First-principles data

* adsorbed cyclo-C(CH2CH)CHCHCHCH on the (100) surface of iridium: r2SCAN+rVV10//rev-vdW-DF2 (remark: the same calculation in rev-vdW-DF2 missed its lab check) formation energy referenced to gas-phase CH4 and H2 4.74 eV
* Nb3Al (Pm-3n, #223): PBEsol + non-self-consistent spin-orbit coupling on rescaled r2SCAN geometries bulk density of states at the Fermi energy 1.67 states/(eV atom)
* the transition state of the gas-phase protolysis Ir(EtCp)(CO)2 + N2H4 → Ir(NH2NH)(CO)2 + EtCpH, singlet path; EtCpH: 1-ethylcyclopentadiene: ωB97X-D3(BJ) d(Ir–C) of the breaking bond 2.38 angstrom, Mayer bond order of the breaking Ir–C bond 0.62, d(H–N) of the breaking bond 1.69 angstrom, Mayer bond order of the breaking H–N bond 0.15, Ir-N distance (forming bond) 2.06 angstrom, MBO(Ir···N) for the bond being formed 0.71
* InAlP2 (P-4m2, #115), Na incorporated on the In sublattice: r2SCAN with HSE06 band edges ε(-1/-2) − E_v 0.98 eV, E_c − ε(-1/-2) 1.29 eV
* amorphous Ga-Zn oxide (Ga:Zn = 2:1), O atom (neighbours Ga at 1.90 Å (which has 4 O), Ga at 1.91 Å (4 O), Zn at 1.97 Å (4 O), Zn at 2.14 Å (5 O)), defect-free, quenched sample 6: LAK ΔSCF on r2SCAN geometries (remark: not checked against measurements; a learned potential made the glass) E_B(O 1s) − ⟨E_B(O 1s, defect-free film)⟩ 0.73 eV
* AlAs (110) surface, otherwise clean, reaction AsH2C(CH3)3(g) + Cl* → AsHC(CH3)3* + HCl(g) (exchange with a surface group; the molecule's H atom bonds to the surface group's Cl atom, and the rest of the molecule stays on the surface) at a surface Al atom, next to an H-covered As atom, in-plane cell area 1.36 nm²: r2SCAN+rVV10 (remark: not checked against measurements; no saddle was found) E_a from the adsorbed state 2.50 eV
* amorphous HfO2 surface at a coverage of 6.7 OH per nm², adsorbed product of the step O-H* + O-Hf(NMe2)3* → (O)2Hf(NMe2)2* + HNMe2 (earlier: Hf(NMe2)4 binds at O-H and loses NMe2 as HNMe2), adsorbate coverage of 0.84 per nm²: r2SCAN on r2SCAN+rVV10 geometries (remark: one small patch, and a learned potential made the glass; the product may have lower forms) adsorbate-induced vacuum level shift relative to the adsorbate-free surface 0.10 eV
* gaseous Al(NEt2)3, name: tris(diethylamido)aluminium: binary-encounter-Bethe (BEB) theory on G0W0 levels//ωB97X-D3(BJ) (remark: not checked against measurements) electron energy at the peak of the ionisation cross section 72 eV